DFT results

When MoTiCN in P63mc is calculated with HSE06 hybrid DFT, the DOS near E_F (about ±0.4 eV) is 0.235 states/eV per atom, the spin polarization ratio near the Fermi energy is -2.77 % and the largest local magnetic moment (spin contribution) is 0.540 μ_B.
We ran HSE06 hybrid DFT on the Sc-Ni-Li-Al compound ScNiLiAl in Imm2 and found that its DOS near E_F (about ±0.4 eV) is 0.586 states/eV per atom.
When a neutral iridium-site vacancy (next to 4 Fe and 8 Ir) in Fe-Ir compound FeIr2 in C2/c (48-atom cell) is calculated with r2SCAN+rVV10, the DOS near E_F (about ±0.4 eV) is 0.954 states/eV per atom, the spin polarization ratio near the Fermi energy is 0.32 %, the M_tot per cell is 0.647 μ_B and the largest local magnetic moment (spin contribution) is 3.242 μ_B.
We ran r2SCAN+SOC on a gold-for-iridium substitution in Zr-Ir compound Zr5Ir3 in P63/mcm (8.33% Au) and found that its DOS near E_F (about ±0.4 eV) is 0.829 states/eV per atom.
We ran GGA-PBEsol on TiCoNiAl in F-43m and found that its DOS near E_F (about ±0.4 eV) is 0.877 states/eV per atom.
We ran OFR2 on an indium-for-ruthenium substitution in ruthenium dinitride in Pnnm (1 in 8) and found that its DOS near E_F (about ±0.4 eV) is 0.362 states/eV per atom.
We ran r2SCAN meta-GGA on a neutral palladium-site vacancy (11-fold site) in palladium tin selenide Pd5SnSe in P4/mmm (28-atom cell) and found that its DOS near E_F (about ±0.4 eV) is 0.517 states/eV per atom.
We ran r2SCAN meta-GGA on a neutral Pd vacancy (5-fold site) in Y2Pd3RhGe4 in P-4m2 (40-atom cell) and found that its DOS near E_F (about ±0.4 eV) is 0.478 states/eV per atom.
When a lead-for-aluminum substitution in Co-Al compound CoAl2 in P4/mmm (1 in 16) is calculated with DFT-LDA, the DOS near E_F (about ±0.4 eV) is 0.497 states/eV per atom.
When Sc substituting for Ti (site 1 of 3) in Ti5Sn2 in C2/m (1 in 20) is calculated with GGA-PBEsol, the DOS near E_F (about ±0.4 eV) is 1.126 states/eV per atom.
When a lead-for-aluminum substitution (11-fold site) in Pt-Al compound Pt2Al3 in P-3m1 (1 in 27) is calculated with GGA-PBEsol, the DOS near E_F (about ±0.4 eV) is 0.186 states/eV per atom.
We ran r2SCAN meta-GGA on a neutral aluminum-site vacancy (13-fold site) in Co-Al compound CoAl3 in Cmcm (24-atom cell) (remark: doubtful: a missing or small moment may come from starting with too little spin, or none) and found that its DOS near E_F (about ±0.4 eV) is 0.377 states/eV per atom.